Computed values

- Y2Ni4CuAs3 (P-4m2), neutral Ni vacancy (site 2 of 3), 30-atom cell: DFT-PBEsol density of states within about 0.4 eV of the Fermi level 0.550 states/eV per atom